Computed values

monoclinic Ga$_3$Al$_3$NAs$_5$ [Pm, no. 6], -2.4% uniaxial deformation along [001]; DFT-PBEsol; average DOS within approximately ±0.4 eV of the Fermi level 0.037 states/eV per atom; energy relative to the unstrained structure 4.748 meV per atom; uniaxial stress (+ tensile, − compressive) -3.158 GPa
orthorhombic Mn$_2$FeGe [Ama2, no. 40]; DFT-PBE; net magnetic moment μ 1.24 μ_B/atom